Calculated properties

r2SCAN+U predicts that monoclinic O9TiV3 (space group C2/m) (remark: the magnetic order is undecided) has a maximum local magnetic moment of 0.66 μB, a saturation magnetisation μ_0M_s of 0.08 T and an energetic preference for ferromagnetism over the lowest-lying alternative ordering of 0.0 meV per magnetic atom. r2SCAN meta-GGA gives monoclinic AlFe4Ge (space group C2/m) a maximum local magnetic moment of 2.62 μB, a saturation magnetisation μ_0M_s of 1.57 T, an abs(P(EF)) of 30 % and an energetic preference for ferromagnetism over the lowest-lying alternative ordering of 88 meV per magnetic atom. r2SCAN meta-GGA predicts that Lu2MnSe4 (space group Fd-3m) has a maximum local magnetic moment of 4.35 μB, a saturation magnetisation μ_0M_s of 0.00 T and an energetic preference for ferromagnetism over the lowest-lying alternative ordering of -5 meV per magnetic atom. r2SCANh gives tetragonal Cu3O4Si (space group P4/n) a maximum local magnetic moment of 0.71 μB, a saturation magnetisation μ_0M_s of 0.00 T and an energetic preference for ferromagnetism over the lowest-lying alternative ordering of -2 meV per magnetic atom. HSE06 hybrid DFT gives rhombohedral F3Mo (space group R-3c) a maximum local magnetic moment of 1.71 μB and a saturation magnetisation μ_0M_s of 0.00 T. In experiments on F3Mo (R-3c), the ordered moment is 3 μB (distorted ReO3 type, for Mo). r2SCAN+U predicts that trigonal F6MoNa2 (space group P-31m) (remark: the magnetic order is undecided) has a maximum local magnetic moment of 1.13 μB, a saturation magnetisation μ_0M_s of 0.19 T and an energetic preference for ferromagnetism over the lowest-lying alternative ordering of 0.0 meV per magnetic atom. r2SCAN meta-GGA predicts that cubic double perovskite Ba2O6TaYb (remark: the magnetic order is undecided) has a maximum local magnetic moment of 0.94 μB, a saturation magnetisation μ_0M_s of 0.08 T and an energetic preference for ferromagnetism over the lowest-lying alternative ordering of 0.0 meV per magnetic atom. r2SCAN meta-GGA predicts that NiCd (space group Fd-3m) has a maximum local magnetic moment of 0.64 μB, a saturation magnetisation μ_0M_s of 0.18 T, an abs(P(EF)) of 23 % and an energetic preference for ferromagnetism over the lowest-lying alternative ordering of 14 meV per magnetic atom.